DFT results

When an interstitial gold atom ($\mathrm{Au_{i}}$) in Zn$_{2}$SnO$_{4}$ (P4$_{1}$22) is calculated with DFT (r2SCAN), the shortest Au–O bond length, q = +1 is 1.94 angstrom.